dissociation of adsorbed Ru(acac)2(CO)2 into Ru(CH3C(O)CHC(CH2)O)(acac)(CO)2* and H* over Ru(0001) at a precoverage of 5.7 CO per nm², 1.59 nm² cell, acac: acetylacetonate | rev-vdW-DF2 (remark: this method missed its lab check on clean surfaces' barriers; any barrier to entering the layer is left out) | energy of the transition state relative to the gas-phase reactant: -2.94 eV
the reaction HCl* → Cl* + H* on Si-terminated Mo3Si(110) precovered with 11.8 N per nm², 1.35 nm² cell | RPBE//rev-vdW-DF2 (remark: the surface itself rearranges; the layer rearranges into a higher form than its reference, and a lower one may exist; the layer has a lower arrangement that the search missed; counts from the reactant's rearranged layer; the top may be too high, as its layer is in a higher form than the reactant's; may include a further rebuilding of the surface; the barrier may be far too high, as the top wasn't joined to the reactant; no saddle, as the path falls straight to the products) | energy of the proposed path's top above the separately adsorbed products: 3.03 eV
bilayer of HfSSe (Se-Hf-S from the bottom) on HfSSe (S-Hf-Se from the bottom) midway between AbC AcB and AbC BaC stacking, stacking written from the bottom layer up, anion sites capitalized | r2SCAN+rVV10 (remark: not checked against measurements) | energy relative to AbC AcB stacking: 12.86 meV per unit cell | interlayer spacing between the facing atomic planes: 3.298 Å
amorphous-phase In2O3, O atom (bonded to 4 In at 2.10 to 2.18 Å), defect-free, melt-quenched sample 6 | HSE06 on r2SCAN geometries (remark: such values missed their lab check; a learned potential made the glass) | quadrupole coupling C_Q of ¹⁷O: 2.27 MHz
amorphous In-Zn oxide (In:Zn = 1:1), Zn atom (bonded to 4 O; 3.51 Å from the defect) at an O vacancy with one H 2.2 Å away (charge -1; as H on metal; the missing O was bonded to 2 In and 1 Zn; the metals nearest to the vacant site are Zn at 1.7 Å, In at 1.7 Å, In at 1.9 Å, Zn at 3.1 Å and Zn at 3.5 Å) | DFT-r2SCAN (remark: such values missed their lab check; a learned potential made the glass; it may ionize in a larger cell; metals trap two of the electrons, and in HSE06 such forms are almost never as stable as charge +1) | quadrupole coupling C_Q of ⁶⁷Zn: 20.7 MHz | field-gradient asymmetry η: 0.59
scission of Si3H8* into SiH3SiH2* and SiH3* on Si-terminated WSi2 (112) in its tetragonal form, precovered with 12.9 O atoms per nm², A = 1.24 nm² | harmonic transition-state theory on rev-vdW-DF2 (remark: this method missed its lab check on clean surfaces' barriers; the surface itself rearranges; it may split as it lands; the layer rearranges into a higher form than its reference, and a lower one may exist; may include a further rebuilding of the surface; a lower path may have been missed; no saddle, and the path may rise further) | log10 of the forward rate constant in s⁻¹ (200 °C): -19.2 | log10 of the forward rate constant in s⁻¹ (300 °C): -13.7 | log10 of the forward rate constant in s⁻¹ (400 °C): -9.7
Ga-Zn-O in the amorphous phase (Ga:Zn at. ratio 1:5), Ga atom (bonded to 4 O; 3.20 Å from the defect) at an O vacancy holding two H (charge +2; as one H on metal and a hydroxyl; the missing O was bonded to 1 Ga and 3 Zn; nearest metals Ga at 1.8 Å, Zn at 1.9 Å, Zn at 2.5 Å, Ga at 3.2 Å and Zn at 3.2 Å) | DFT-r2SCAN (remark: not checked against measurements; a learned potential made the glass; without the cell's charged background, about 0.2 eV higher per unit of positive charge; with the core hole its sign may differ) | initial-state Ga 1s binding-energy shift (relative to its element's mean in the defect-free film): 0.33 eV | initial-state Ga 1s binding-energy shift (relative to the same atom without the defect): 0.39 eV
substitutional F at the O site in a-InGaZnO with In:Ga:Zn = 2:1:2, mean value over the sites | r2SCAN + transition-state theory (remark: a learned potential made the glass; not checked against measurements; a lower hop is often missed; one hop doesn't show how mobile it is) | log10 of the lowest-barrier hop's rate per second (charge +1, F moves to another place, at 100 °C): -5.7 | log10 of the lowest-barrier hop's rate per second (charge +1, F moves to another place, at 250 °C): -0.3 | log10 of the lowest-barrier hop's rate per second (charge +1, F moves to another place, at 400 °C): 2.7
α-alumina, pair made of a C-for-O substitution and a C-for-O substitution (C(O)–C(O)), charge 0, spin 1, about C1 symmetry, nucleus: Al with 5 O at 1.86 to 2.06 Å, 3.28 Å from the atom with the most spin | DFT-HSE06 | quadrupole coupling eQVzz/h of ²⁷Al: -5.04 MHz | field-gradient asymmetry η: 0.68 | net spin on the atom (in its Voronoi cell): 0.058 electrons | net s spin on the atom (in its PAW sphere): 0.007 electrons | net p spin on the atom (in its PAW sphere): 0.015 electrons | net d spin on the atom (in its PAW sphere): 0.009 electrons
CdTe (cadmium telluride) (F-43m, no. 216), Na on Cd's site at the Te core of the Frank partial of interstitial type, partial with b = 1/3⟨111⟩ bounding a (111) stacking fault, ξ ∥ ⟨110⟩, lowest-energy core of those found, 1 defect per 18.5 Å of line length | DFT-r2SCAN (remark: not checked against measurements; includes the potential of a charged line, which depends on the cell) | transition level above the bulk valence band (+1/-1, at the core): 0.41 eV
reaction Ni(tmeda)* → Ni(CH3N(CH3)CH2CHN(CH3)CH3)* + H* on Ni/Si-terminated NiSi(010) (axes b < a < c), tmeda: tetramethylethylenediamine | rev-vdW-DF2 (remark: this method puts whole depositions too far uphill) | reaction energy (each species adsorbed separately): -0.49 eV
Cl substituting for Cu at the metastable form of the coincidence interface of Al-terminated θ-CuAl2(001) with Ta-terminated WC-type TaN(0001), substituting for Cu 2.0 Å from the interface plane, one solute atom per 1.08 nm², matched at 3:15 surface cells, rotated by 15°, TaN strained by 0.1% and -3.7% | DFT-r2SCAN (remark: not checked against measurements; an idealized interface, with no sites tried inside the TaN; the clean interface may be only metastable; may depend strongly on the coverage; the solute relaxes over 1 Å off that site) | segregation energy from its most stable form, off the lattice sites beside an empty Cu site, in bulk CuAl2 (negative if bound): -1.01 eV
clean Si(001)-2×1, band of the Ge-H stretch of GeH bonded to three Si (one mode per cell) at the reacting site after the step NH3(g) → NH2* + H* (at neighbouring atoms of two dimers in one row (bare Ge and bare Ge)), 2.4 nm² cell | rev-vdW-DF2 (remark: not checked against measurements; the product may have lower forms) | infrared intensity (per cell, field normal to the surface): 15 km/mol
amorphous In-Ga-Zn oxide (In:Ga:Zn = 1:1:4), O atom (bonded to 3 In and 1 Zn; 3.16 Å from the defect) at an O vacancy with one H 4.2 Å away (charge -1; as H on metal; the missing O was bonded to 4 Zn; the metals nearest to the vacant site are Zn at 1.5 Å, Zn at 1.7 Å, In at 2.1 Å, Zn at 2.7 Å and Zn at 3.3 Å) | DFT-r2SCAN (remark: not checked against measurements; a learned potential made the glass; it may ionize in a larger cell; metals trap two of the electrons, and in HSE06 such forms are almost never as stable as charge +1; without the cell's charged background, about 0.2 eV higher per unit of positive charge; with the core hole its sign may differ) | initial-state O 1s binding-energy shift (relative to its element's mean in the defect-free film): -0.37 eV | initial-state O 1s binding-energy shift (relative to the same atom without the defect): -0.43 eV
TaCl5* → TaCl4* + Cl* on TaSi2(10-12), Si-terminated, 6.5 CH3 nm⁻² precoverage, A = 1.53 nm² | harmonic transition-state theory on RPBE//rev-vdW-DF2 (remark: the surface itself rearranges; the layer rearranges into a higher form than its reference, and a lower one may exist; getting through the layer probably has a higher barrier; no saddle, and the path may rise further; may be too fast, as any rise to the separated fragments isn't counted) | log10 of the reaction probability per collision from the gas (300 °C, if the layer doesn't block it): -33.9
the gas-phase dissociative electron attachment e⁻ + B(CH2SiMe3)Cl2 → BCl2 + CH2SiMe3⁻ | CCSD(T)//ωB97X-D3(BJ) (remark: not checked against measurements) | thermochemical threshold energy at 0 K: 3.73 eV
α-cristobalite SiO2(101) with 4.9 single silanols per nm², reaction O-VCl3* + H2O → O-VCl2(OH)* + HCl (co-reactant's ligand exchange; following O-H* + VCl4 → O-VCl3* + HCl; the grafted V is bonded to one O and one OH of the surface), 1.63 nm² cell | HSE06-D3(BJ)//r2SCAN+rVV10 with a ωB97M-V cluster correction (remark: not checked against measurements) | adsorption energy before reaction (negative if bound): -1.03 eV | reaction energy (from the separated reactants to the separated products): 0.11 eV | reaction energy (from the separated reactants to the adsorbed products, before desorption): -0.32 eV | desorption energy of the gaseous product: 0.43 eV
baddeleyite (zirconia), Te-for-O substitution (Te(O)), charge +1, spin 1/2, on the O site with 3 Zr at a mean 2.09 Å, about C1 symmetry, nucleus: O with 3 Zr at 2.07 to 2.22 Å, 3.03 Å from the atom with the most spin | DD-PBE0 on HSE06 geometries (remark: this charge is never the stable one) | isotropic ¹⁷O hyperfine coupling a: -6.45 MHz | axial ¹⁷O hyperfine coupling b (A∥ = a + 2b): -2.83 MHz | quadrupole coupling eQVzz/h of ¹⁷O: 1.37 MHz | net spin on the atom (in its Voronoi cell): 0.021 electrons
monoclinic hafnium oxide, Os-for-Hf substitution (Os(Hf)), charge -3, spin 1/2, about C1 symmetry, nucleus: O with 3 Hf at 2.05 to 2.14 Å, 3.21 Å from the atom with the most spin | DD-PBE0 on HSE06 geometries (remark: this charge is never the stable one) | isotropic ¹⁷O hyperfine coupling a: -1.84 MHz | axial ¹⁷O hyperfine coupling b (A∥ = a + 2b): -0.96 MHz | quadrupole coupling eQVzz/h of ¹⁷O: 0.96 MHz | net spin on the atom (in its Voronoi cell): 0.005 electrons
BAs (F-43m) with 6.25% of the B atoms replaced by Mg (2.3×10²¹ cm⁻³), without spin-orbit coupling, periodic arrangement of neutral dopant atoms, undoped bulk r2SCAN cell dimensions | HSE06 on r2SCAN geometries (remark: not checked against measurements) | shift of the valence band edge on doping (aligned at the host's cores): 0.492 eV | spectral weight kept by the valence band edge: 76 % | share of the valence band edge on Mg: 2.7 % | shift of the conduction band edge on doping (aligned at the host's cores): 0.144 eV | spectral weight kept by the conduction band edge: 91 % | share of the conduction band edge on Mg: 1.6 %
amorphous gallium zinc oxide (2:1 Ga:Zn) with one O replaced by N, n-type limit (E_F at the CBM), references ½N2 and ½O2 | DFT-r2SCAN (remark: a learned potential made the glass; not checked against measurements, and a related check on crystals missed; a single hole may be bound too weakly) | standard deviation over sites of the formation energy (charge 0): 0.17 eV
InGaZnO4 (IGZO) (P2/m, no. 10), O-site vacancy (V(O)), Ga and Zn ordered in rows, charge +1, spin 1/2, on the O site with 3 In and 1 Zn at a mean 2.12 Å, about Cs symmetry, nucleus: O with 1 Ga at 1.99 Å and 3 In at 2.18 to 2.23 Å, 2.18 Å from the atom with the most spin, mean of 2 alike | r2SCAN on HSE06 geometries (remark: this charge is never the stable one) | quadrupole coupling eQVzz/h of ¹⁷O: -1.65 MHz | net spin on the atom (in its Voronoi cell): 0.056 electrons
an extra Ir atom in amorphous SiBCN with 8% H, charge +1, mean over cells' lowest sites | DFT-r2SCAN (remark: this method missed its lab check; the glass is a bond-switching model; the guest binds to a flaw of the glass in some cells; an electronic state is unsure) | distance from Ir to its nearest atom: 2.03 Å
amorphous indium gallium zinc oxide with an atomic ratio of In:Ga:Zn = 3:1:1, Zn atom (bonded to 4 O at 1.87 to 2.06 Å), defect-free, melt-quenched sample 5 | HSE06 on r2SCAN geometries (remark: such values missed their lab check; a learned potential made the glass) | quadrupole coupling C_Q of ⁶⁷Zn: 30.2 MHz
O vacancy close to the Ge(001)/Al2O3 interface, 6.0 Å into the amorphous Al2O3 from interface 1, the upper (001) face of Ge against Al2O3, at a site bonded to 3 Al, Fermi level at the VBM of Ge, against O2 molecules | DFT-r2SCAN (remark: one site in one model; includes a wider rearrangement of the stack; not converged with the cell's size; a lower structure may be missing; not checked against measurements) | formation energy (charge +2): 2.45 eV
Ge/Sn co-substituted ZrO2 (monoclinic, P21/c) with cation fractions of 6.25% and 6.25%, respectively, fully relaxed Zr28Ge2Sn2O64 supercell, one special quasi-random structure | DFT (LDA) (remark: not checked against measurements) | shortest edge of the pseudocubic cell: 5.073 Å | middle edge of the pseudocubic cell: 5.115 Å | longest edge of the pseudocubic cell: 5.287 Å
aqueous equilibrium [Ce(H2O)9]⁴⁺ + C2H4O7P2⁴⁻ ⇌ [Ce(C2H5O7P2)(OH)(H2O)4] + 4 H2O, ligand, in any protonation state: 1-hydroxyethane-1,1-diphosphonate | ωB97M-V/SMD//B3LYP-D4 with no outer waters (remark: this method missed its lab check; the method's mean absolute error on like measurements is 9.3 log units) | log10 of the binding constant at 25 °C: 59.7 | standard Gibbs energy of reaction at 25 °C: -340.9 kJ/mol
V_N near the Si3N4/GaN(1-100) interface, 1.6 Å from interface 2 on the GaN side, site with 4 Ga neighbors | DFT-r2SCAN (remark: one site in one model; one charge is only metastable; a charge may be bound only by the small cell; the same calculation in HSE06 missed its lab check) | transition level above valence band of GaN (-2/-3): 3.54 eV
gas-phase silylation Rh(EtCp)(cod) + SiH4 → Rh(SiH3)(cod) + EtCpH, EtCpH: 1-ethylcyclopentadiene, cod: 1,5-cyclooctadiene | ωB97M-V//ωB97X-D3(BJ) (remark: not checked against measurements; part of the path wasn't followed, so the barrier may be higher; a lower saddle may exist) | transition-state enthalpy at 298 K (relative to the separated reactants, singlet path, step 2 of 2): 144.7 kJ/mol
2H-aluminum nitride, interstitial O (O(i)), total spin moment of 1 μB in the -1 charge state and 0 μB in the -2 charge state, with a metastable structure in the -2 charge state | DFT-HSE06 (remark: one charge is never the lowest (negative U); such energies were too low in their lab check) | vertical emission energy if radiative (electron capture at charge -1): 0.75 eV | vertical photoionization energy (electron release from charge -2): 4.08 eV | vertical emission energy if radiative (hole capture at charge -2): 1.51 eV | vertical photoionization energy (hole release from charge -1): 4.84 eV
dissociation of adsorbed CHCHCHCHC into adsorbed CHCHC and C2H2 on Si-terminated ZrSi2(021) (lattice parameters c < a < b) | optB88-vdW//rev-vdW-DF2 (remark: the same calculation in rev-vdW-DF2 missed its lab check) | activation barrier from the adsorbed reactant: 0.76 eV
gaseous PtOCl, name: chlorooxoplatinum | binary-encounter-Bethe (BEB) theory on G0W0 levels//ωB97X-D3(BJ) (remark: not checked against measurements; a ground state's spin is unsure; spin-contaminated) | peak total electron-impact ionization cross section: 10.5 Å² | electron energy at the peak of the ionization cross section: 80 eV